First-principles data

Calculations on niobium gallium carbide MAX phase (uniaxial strain ∥ [11-20]: +2.4%) with rev-vdW-DF2 yield an electronic density of states near the Fermi level (within about 0.2 eV) of 0.452 states/eV per atom.

Calculations on rubidium zinc phosphide (RbZn4P3) (space group R-3m, no. 166) (constrained to the KZn4P3 lattice) with HSE06 yield a computed energy gap of 1.0 eV.